Calculated properties

formula  symmetry  case  method  remark  result
O-site vacancy in amorphous quaternary In–Ga–Zn–O, In:Ga:Zn = 1:2:1  -  S8 (171-atom structural model)  r2SCAN meta-GGA  a learned potential made the glass; not checked against measurements; the RPA puts such levels lower in energy; corrected for the glass's own relaxation  E_CBM − ε(+2/0), each charge state in its own ground-state site -0.11 eV
BN  F-43m  In migration by the vacancy mechanism, path: the lowest for long-range travel, on B's site, paired with a vacancy of B, charge -3  HSE06 hybrid DFT  a rival form or path lies close; not checked against measurements  lowest principal value of the elastic dipole difference, saddle point minus orientation-averaged ground state (positive = expansive) -12.5 eV; middle eigenvalue of ΔP = P_saddle − ⟨P_ground state⟩, with ⟨ ⟩ the average over orientations (positive for lattice expansion) -2.9 eV; largest principal value of the saddle-point elastic dipole tensor relative to the orientationally averaged ground-state dipole tensor (positive for lattice expansion) 17.5 eV
gas-phase reaction Al(CH3)Cl2 → AlCl + CH3Cl  -  -  ωB97M-V//PBE0-D3(BJ)  this method missed its lab check on main-group barriers; the program warned about an electronic state  enthalpy barrier at 298 K for one step 433.0 kJ mol⁻¹
Si dangling bond (backed by two Si and one Ge) with added F near the interface of HfO2/SiO2 on Si0.5Ge0.5(001) strained to Si  -  0.6 Å into the Si0.5Ge0.5 from interface 1, its upper (001) face against SiO2  HSE06 hybrid DFT  one site in one model; the site was built around H, so may be tight; a lower structure may be missing; not checked against measurements  binding energy (positive if bound) relative to interstitial F 6.6 Å into the Si0.5Ge0.5 (Fermi level at the VBM of Si0.5Ge0.5) 2.79 eV; binding energy (positive if bound) relative to interstitial F 6.6 Å into the Si0.5Ge0.5 (Fermi level at mid-gap of Si0.5Ge0.5) 3.03 eV; binding energy (positive if bound) relative to interstitial F 6.6 Å into the Si0.5Ge0.5 (Fermi level at the CBM of Si0.5Ge0.5) 2.30 eV
the gas-phase reaction BCpMe2 → BMe2 + Cp  -  -  a collision-limit estimate on CCSD(T)//PBE0-D3(BJ)  not checked against measurements  log10 of the upper limit to the high-pressure-limit rate constant (s⁻¹) at 200 °C -19.9; log10 of the upper limit to the high-pressure-limit rate constant (s⁻¹) at 300 °C -12.9; log10 of the upper limit to the high-pressure-limit rate constant (s⁻¹) at 400 °C -8.1
pseudomorphic Au on bare MgO(100)  -  -  r²SCAN+rVV10  -  biaxial misfit strain relative to the film's own fcc (100) plane (tensile positive) 2.3 %
clean (110) facet of W  -  bis(ethylbenzene)molybdenum adsorbed on a full inhibitor layer of 3-hexyne (bound by hexyne → C6H9* + ½ H2; 3.4 per nm²), less one molecule per cell,, 1.48 nm² supercell, gas pressure 10 Pa  transition-state theory on optB88-vdW//r²SCAN+rVV10  not checked against measurements; a structure isn't fully relaxed; with estimated vibrations  log10 θ_eq of the intact molecule at 250 °C, neglecting reactions -3.1
clean (111) facet of Pt  -  Mo(CO)6 adsorbed, 1.07 nm² periodic slab model  RPBE//r²SCAN+rVV10  not checked against measurements; a lower, reacted state exists; its electronic state is in doubt  molecular ΔE_ads (negative for binding) -0.21 eV
monoclinic zirconium(IV) oxide  P2_1/c  Si(Zr), spin magnetic moments of 0 and 1 μB in charge states 0 and -1, respectively, metastable in charge state -1  HISS  this method missed its lab check  acceptor level (0/-) above E_v 5.93 eV; acceptor level (0/-) below E_c 0.20 eV
amorphous TiO2 with 4.1 OH/nm²  -  reaction [C2H3O2]* + MoO2Cl2 → Cl* + [C2H3O2]MoO2Cl* at a full inhibitor layer of acetic acid (bound by AcOH + OH* → C2H3O2* + H2O; 4.1 per nm²), less one molecule per cell,, 1.46 nm² periodic slab model  r²SCAN+rVV10  not checked against measurements; one patch of a glass that a learned potential made  reaction energy before product desorption, relative to the separated reactants -0.54 eV
elemental rhodium (Rh)  Fm-3m  P randomly substituted for Rh, 5.8 defects per 100 lattice sites  DFT (PBEsol)  -  typical P–P NN distance 3.69 Å; typical nearest-neighbor distance from P to Rh 2.44 Å; typical Rh–Rh NN distance 2.63 Å
amorphous 2:2:1 indium-gallium-zinc oxide  -  O atom (bonded to 2 In and 1 Ga; 3.25 Å from the defect) at interstitial H (charge -1; as a hydroxyl; nearest metals Ga at 2.4 Å, In at 2.6 Å, In at 2.7 Å, In at 3.2 Å and In at 3.2 Å)  r2SCAN meta-GGA  not checked against measurements; a learned potential made the glass; metals trap two of the electrons, and in HSE06 such forms are almost never as stable as charge +1; includes a lasting rearrangement of the glass; without the cell's charged background, about 0.2 eV higher per unit of positive charge; with the core hole its sign may differ  O 1s XPS binding energy shift (initial-state approximation) referenced to the mean of all O sites in the defect-free film -0.45 eV; O 1s BE shift (initial state only, same atom, defective minus pristine) -0.49 eV
(32-54) twin boundary of HCP Ru  -  -  PBEsol + Landauer transport  the same calculation in r2SCAN missed its lab check  RA product 0.628 fΩ m²; R̄ 50.6 %; ballistic Landauer conductance per unit area 0.8061 ×10¹⁵ S/m²
dissociation step SiHN(CH3)2(a) → N(CH3)2(a) + SiH(a) on the Si-terminated C49-TiSi2(021) slab (bulk cell with a < c < b)  -  -  RPBE//rev-vdW-DF2  not checked against measurements  reaction energy with each species adsorbed separately -0.28 eV
amorphous WO3 with 4.1 OH/nm² (model of the native oxide on W)  -  reaction MoOCl4 → MoOCl3* + Cl*, 1.46 nm² periodic slab model  r²SCAN+rVV10  not checked against measurements; one patch of a glass that a learned potential made  reaction energy before product desorption, relative to the separated reactants -1.17 eV
F–Os pair (neutral atoms, isolated)  -  lowest-energy electronic solution found, classical scattering integral over the repulsive part of the pair potential, energy as E_CM  scalar-relativistic CCSD(T)  not checked against measurements  σ_MT(E = 100 eV) 2.95 Å²; σ_MT(E = 300 eV) 1.84 Å²
Pt(111)/w-AlN(0001)/Pt(111) capacitor in short circuit  -  16-cation-layer film, fcc Pt electrodes strained to the film's lattice, monodomain, sharp interfaces  LDA on r²SCAN+rVV10 geometries  not checked against measurements; an electrode reconstructed  out-of-plane electric field in the film (negative when opposite to the polarization) -0.1 MV/cm
dissociation of adsorbed TaF5 into TaF4* and F* on Si-terminated TaSi2(10-12)  -  -  harmonic transition-state theory on rev-vdW-DF2  this method missed its lab check on barriers; the barrier may be too low, as DFT didn't follow the whole path  log10(k_f/s⁻¹) at 200 °C 7.5; log10(k_f/s⁻¹) at 300 °C 8.3; log10(k_f/s⁻¹) at 400 °C 8.8; 300 °C reverse rate constant per site at unit coverages, log10(k/s⁻¹) 5.5; common logarithm of the reaction probability per molecule striking the surface from the gas at 300 °C -2.0
solid Cu(OAc)  -  chain structure, space group P21/m, 4 formula units per primitive cell  rev-vdW-DF2  -  D_calc 2.656 g/cc; length of the crystallographic unique axis 5.926 Å
monoclinic (P21/c) HfO2 with Sr on 3.12% of the cation sites and compensating vacancies on 1.56% of the O sites  -  clamped to the polar phase's (001) plane at -2% biaxial strain, in its own lowest orientation, one quasi-random Hf31SrO63 cell  HSE06 on r²SCAN+rVV10 geometries  not checked against measurements  computed VBM–CBM gap (counting any defect levels) 5.50 eV
H adatom on the Mo(110) surface with an initial CO areal density of 7.1 nm⁻²  -  periodic surface cell of 1.12 square nanometres  rev-vdW-DF2  -  closest H(ads)–Mo(surf) contact 1.91 Å
Sc4Ru7Ge6  Im-3m  r2SCAN-relaxed structure  r²SCAN + spin-orbit coupling + Boltzmann transport with a constant relaxation time  the same calculation in r2SCAN missed its lab check on Hall coefficients for a constant mean free path; the mean Hall coefficient's sign depends on the scattering that is assumed  normal Hall coefficient at 295 K (low field, negative for n-type conduction) -11.1 ×10⁻¹⁰ m³/C
low-density a-InGaZnO4 (ρ = 4.75 g/cm³)  -  O atom (bonded to 1 In, 1 Ga and 1 Zn; 3.20 Å from the defect) at interstitial H (charge -1; as H on metal; nearest metals Zn at 1.7 Å, In at 2.1 Å, Zn at 2.9 Å, In at 2.9 Å and Ga at 3.3 Å)  r2SCAN meta-GGA  such values missed their lab check; a learned potential made the glass; usually not the lowest form at this charge  C_Q(¹⁷O) 4.84 MHz; quadrupole asymmetry parameter η 0.62
MgPd5P  P4/mmm  grain-boundary-free, perfectly rough surfaces (p = 0), orientationally averaged  r²SCAN + spin-orbit coupling + a Boltzmann size-effect model  not checked against measurements; its bulk resistivity comes from a calculation that missed its lab check  electrical resistivity as a 5 nm thin film at 295 K 30.5 μΩ·cm; electrical resistivity as a 10 nm thin film at 295 K 21.5 μΩ·cm; electrical resistivity as a 20 nm thin film at 295 K 16.5 μΩ·cm; electrical resistivity as a 50 nm thin film at 295 K 13.3 μΩ·cm
Nb–Xe pair (neutral atoms, isolated)  -  lowest state found, impact parameter b = 0, vs. E_cm  scalar-relativistic MP2  not checked against measurements  r_min at 1 eV 2.366 Å; r_min at 3 eV 2.152 Å; r_min at 10 eV 1.874 Å; r_min at 30 eV 1.590 Å; r_min at 100 eV 1.268 Å; r_min at 300 eV 0.979 Å
the aqueous conversion of [CdCl(OH)(H2O)3] (distorted trigonal bipyramidal, singlet) to [CdCl(OH)(H2O)] (T-shaped, singlet)  -  balanced by liquid water  PBE0-D3(BJ)/SMD//B3LYP-D4 with no outer waters  not checked against measurements  standard Gibbs free energy change at 25 °C 0.6 kJ mol⁻¹
a shorted capacitor of wurtzite AlN (0001) between Al(111) electrodes  -  10 cation planes thick, fcc Al strained to fit the film, abrupt single-domain model  TASK on r²SCAN+rVV10 geometries  the same calculation in HSE06 missed its lab check; an electrode reconstructed  electron barrier Φ_e at the interface with negative bound polarization charge 2.98 eV; electron barrier height for polarization directed toward the interface 3.12 eV; p-type SBH (polarization away from the interface) 3.03 eV; hole Schottky barrier height with polarization pointing toward the interface 2.89 eV
ZB gallium monoarsenide  -  P(Ga), charge 0, atom: As with 3 Ga at 2.42 Å, 2.2 Å from the defect  PBEsol ΔSCF on r²SCAN geometries  such values missed their lab check; metastable, as the same atoms form a lower defect; one k-point can split like atoms by about 0.3 eV  As 3d core-level binding energy shift from the defect-free crystal -0.64 eV
LuRhGe  Pnma  r2SCAN structure, axes b < a < c  DFT (PBEsol)  -  specific Sharvin conductance, (001) plane 0.268 ×10¹⁵ S/m²; specific Sharvin conductance, (100) plane 0.267 ×10¹⁵ S/m²; specific Sharvin conductance, (010) plane 0.373 ×10¹⁵ S/m²; specific Sharvin conductance, (110) plane 0.348 ×10¹⁵ S/m²; specific Sharvin conductance, (101) plane 0.288 ×10¹⁵ S/m²; specific Sharvin conductance, (011) plane 0.371 ×10¹⁵ S/m²
diamond cubic Si  Fd-3m  Pt on Si's site, net spin 1 μB at charge +1 and 0 μB at charge 0  r2SCAN meta-GGA  the spin is unsure; other motions may carry the capture; the carrier changes its orbital on the way; such barriers missed their lab check, and real ones can be far lower  E_b (Marcus), electron capture, q = +1 0.37 eV
AlMe3 adsorbed on fluorinated β-Ga2O3(010), with 2.9 terminal F and 8.7 bridging F per nm²  -  undissociated, 0.73 molecules/nm²  r²SCAN+rVV10  not checked against measurements; partly dissociated, with a bond stretched by over 18%; the surface is metastable, as it has a lower form; at best metastable, as a reacted form is lower in r2SCAN+rVV10  E_ads (vs. ½ Al2Me6) -1.57 eV
the gas-phase reaction Ti(MeCp)(OiPr)3 → Ti(MeCp)H(OiPr)2 + Me2CO  -  -  PBE0-D3(BJ)  not checked against measurements  ΔH_rxn at 298 K 183.4 kJ mol⁻¹; reaction entropy at 298 K and 1 bar 186 J/(mol K)